DFT results

r2SCAN run on tetragonal Pt₂NiGa in #139 (remark: the magnetic order is undecided) finished: maximum local moment m_max = 0.87 μ_B, Js = 0.00 T, unsigned degree of spin polarisation at EF = 0.00 %, FM stabilisation energy against the most favourable competing order = -3 meV per magnetic atom
r2SCAN+rVV10 run on monoclinic Ir₂AsP₃ in #4 (remark: the crystal is unstable) finished: energy liberated on incorporation of O₂ = 5.15 eV per molecule
PET-MAD, harmonic, on a structure that the potential relaxed and DFT didn't run on trigonal Lu₂PtO₅ in #156 finished: minimum optical mode frequency at Γ from a machine-learning force field (MLFF, imaginary modes negative) = 63 cm^-1, ω_max(Γ) (MLIP, no LO-TO splitting) = 718 cm^-1, lowest phonon frequency at cell-doubling wavevectors from a machine-learning potential (negative if imaginary) = 36 cm^-1, largest imaginary phonon frequency from a machine-learning potential (given as negative, 0 if none) = 0 cm^-1, upper limit of the phonon spectrum predicted by an ML potential = 734 cm^-1, mean phonon frequency ⟨ω⟩ (MLIP) = 341 cm^-1
r2SCAN run on monoclinic Cu₄PdAl₅O₁₀ in #12 (remark: the magnetic order is undecided) finished: net magnetic moment μ = 0.02 μB/atom
r2SCAN+rVV10 run on HfInBiSe in Cm finished: ΔHf = -0.65 eV/atom
r2SCAN run on wurtzite BeSe in #186 finished: ρ_calc = 4.24 g/cm^3, decomposition energy ΔEd (compound minus competing phases) = 7 meV per atom, cohesive energy (E_coh) = 4.09 eV/atom [experiment: BeSe (F-43m): cohesive energy = 725 kJ/mol (heats of formation); BeSe (sphalerite, F-43m): density = 4.315 g/cm³]
r2SCAN+U run on triclinic BaV₆O₁₆ in #2 finished: elastic shear modulus = 21 GPa, elastic modulus (E) = 53 GPa
r2SCAN run on monoclinic RhSF in #10 finished: ρ_calc = 5.16 g/cm^3, cohesive energy (E_coh) = 3.90 eV/atom, D(EF) = 0.424 per eV per atom